crystal	symmetry	case	functional	result
La3GeSeS	C2	-	r2SCAN meta-GGA	average DOS within approximately ±0.4 eV of the Fermi level 0.350 states/eV per atom; highest zone-center phonon frequency of the computed cell 216.9 cm^-1; ΔH_mix relative to La3GeSe2 (Immm) and La3GeS2 (Immm) 4.379 meV/atom
Cu2VTe4	P-42m	-	HSEsol	average DOS within approximately ±0.4 eV of the Fermi level 0.514 states/eV per atom
Ta2NbAu	P4/mmm	-	LDA (VWN)	average DOS within approximately ±0.4 eV of the Fermi level 0.878 states/eV per atom
In2CuGa3O6	C2/m	ε_biax = +3% in the (001) plane, all other strains zero	HSE06 hybrid DFT	average DOS within approximately ±0.4 eV of the Fermi level 0.152 states/eV per atom; E_strain 20.95 meV/atom; ⟨σ_∥⟩ (tension positive) 8.367 GPa
Ga2SbTeSe3	Cm	-	MVS	average DOS within approximately ±0.4 eV of the Fermi level 0.363 states/eV per atom
Y2HfZn3	C2/m	-	DFT-LDA	average DOS within approximately ±0.4 eV of the Fermi level 0.921 states/eV per atom
BaAg3Sn	Fmm2	-	r2SCAN+SOC	average DOS within approximately ±0.4 eV of the Fermi level 0.402 states/eV per atom
SnPbGe2	P3m1	-	revTPSS	average DOS within approximately ±0.4 eV of the Fermi level 0.126 states/eV per atom
BaSr3Zn4In4	Pm	-	r2SCAN meta-GGA	average DOS within approximately ±0.4 eV of the Fermi level 0.504 states/eV per atom
VW3	I4/mmm	-	r2SCAN meta-GGA	average DOS within approximately ±0.4 eV of the Fermi level 0.428 states/eV per atom
Sn5Ge4Si3	Cm	-	r2SCAN+SOC	average DOS within approximately ±0.4 eV of the Fermi level 0.124 states/eV per atom
HfRu4VN6	P3m1	-	N12	average DOS within approximately ±0.4 eV of the Fermi level 0.537 states/eV per atom
Hf2TiZr6Ag3	Cmmm	-	MS-PBEl	average DOS within approximately ±0.4 eV of the Fermi level 0.853 states/eV per atom
In5B2Sb7	I-4m2	-	SG4	average DOS within approximately ±0.4 eV of the Fermi level 0.166 states/eV per atom
Ti2NbC2Si	P63mc	-	N12	average DOS within approximately ±0.4 eV of the Fermi level 0.308 states/eV per atom
MgCd2Ir2Ag	I4mm	-	r2SCAN-L	average DOS within approximately ±0.4 eV of the Fermi level 0.474 states/eV per atom; ΔH_mix relative to Mg3Ir2Ag (P4/mmm) and Cd3Ir2Ag (P4/mmm) 1.382 meV/atom